Calculated properties

Crystal; Space group; Case; Theory; Remark; Result
alpha-Al2O3; -; C–Ga complex (CO–GaAl), C1 geometry, q = +2; HSE06 at r2SCAN's lattice; -; mean separation of the defect's carbon atom from 2 neighbouring oxygen atoms 1.511 Å
free-standing (001) slab of monoclinic (P21/c) HfO2 with 6 cation layers; -; H2O adsorbed on both faces, 1 per 26 Å² on each; one-shot HSE06 on r2SCAN+rVV10 orbitals and geometries; "not checked against measurements; sensitive to the arrangement of H"; IP − IP_bare (each from the bulk valence band edge and averaged over both faces) -0.67 eV
4H-CSi; -; Ni at an interstitial site (Ni_i), 4H polytype, charge +2, spin 1, about C3v symmetry, nucleus: Si with 4 C at 1.87 to 1.91 Å, 3.97 Å from the atom with the most spin, mean of 3 alike; hybrid DFT (HSE06); -; "Voronoi spin population of the atom 0.024 electrons; local s-channel spin population (PAW-sphere projection) 0.003 electrons; p contribution to the site's PAW-sphere spin magnetisation 0.015 electrons; integrated d spin density inside the atomic PAW sphere 0.002 electrons"
a-Ta2O5 with a surface OH coverage of 4.7 per nm²; -; "MoCl5 adsorbed on a full inhibitor layer of butylphosphonic acid (bound by BuPO3H2 + OH* → PC4H10O3* + H2O; 4.7 per nm²), less one molecule per cell,, 1.27 nm² supercell, gas pressure 10 Pa"; transition-state theory on HSE06-D3(BJ)//r2SCAN+rVV10; "not checked against measurements; one patch of a glass that a learned potential made; the reference layer relaxed to a lower form; the slab has a lower form; with estimated vibrations"; log10(θ) at adsorption-desorption equilibrium for the intact molecule, 400 °C, reactions ignored -4.1
the reaction Al(CH3)3Cl* + MoCl3* → Al(CH3)2Cl* + Mo(CH3)Cl3* on Mo(111); -; -; optB88-vdW//rev-vdW-DF2; "the same calculation in rev-vdW-DF2 missed its lab check; the barrier may be far too high, as the path may not begin at the reactant's lowest pose; only an estimate, as no saddle converged"; ΔE‡ from the separately adsorbed reactants 2.25 eV
gas-phase reaction Rh(iPr-amd)(chd) → Rh(iPr-amd) + chd; -; chd: 1,3-cyclohexadiene, iPr-amd: N,N'-diisopropylacetamidinato; a collision-limit estimate on ωB97M(2)//PBE0-D3(BJ); "not checked against measurements; a ground state's spin is unsure"; "log10(k∞,max/s⁻¹) at 200 °C -18.0; log10(k∞,max/s⁻¹) at 300 °C -11.3; log10(k∞,max/s⁻¹) at 400 °C -6.6"
orthorhombic SiTi; No. 62; unsupported 0.75-nm-thick nanosheet with (001) faces, made, 12-atomic-layer slab, Si/Ti termination on both sides, each cut 1.13 Å above the adjacent Si/Ti layer; DFT (r2SCAN); this method missed its lab check on elements' work functions; Φ 3.89 eV
Pca2₁ HfO2 with 3.12% Sr on cation sites, compensated by vacancies on 1.56% of O sites; -; (001) film, -1% biaxial strain, one Hf31SrO63 SQS, lowest-barrier unconstrained switching path found, 32 f.u.; DFT (LDA); "not checked against measurements; the path passes a structure below both polar states"; polarization reversal barrier 33.2 meV per formula unit
the gas-phase dissociative electron attachment e⁻ + CHClBr → CClBr + H⁻; -; -; CCSD(T)//ωB97X-D3(BJ); not checked against measurements; thermochemical threshold Eth(0 K) 2.91 eV
third intermediate in the aqueous cleavage of the Si-O bond of Si(OSiH3)(OH)2-OSiH3 (a cluster model of SiO2) by HF with HCl; -; "3 further explicit waters, etchant at 1 mol/L, its parts already together, associative path; at this point: adduct"; B3LYP-D4/C-PCM; -; "distance between the central Si and the leaving O 1.991 Å; silicon–fluorine distance in the new bond 1.676 Å; angle θ between the newly formed bond and the bond to the leaving group (LG) 179 °"
Pca2₁ Hf0.5Zr0.5O2 with 12.5% Sc on cation sites, compensated by vacancies on 3.12% of O sites; -; 0 GPa, Hf14Zr14Sc4O62 quasirandom supercell, single configuration, single domain, 1-axis on the long axis, 3-axis on the polarization vector as defined from cubic fluorite; r2SCAN+rVV10; not checked against measurements; "e31 1.52 C m⁻²; e32 -1.46 C m⁻²; e15 0.14 C m⁻²; e24 0.90 C m⁻²"
XeF2 adsorbed on a free monolayer of MoS2; -; coverage 0.72 per nm², intact; r2SCAN+rVV10; -; "net charge of the adsorbed species by Bader partitioning -0.02 e; VL shift upon adsorption -0.01 eV"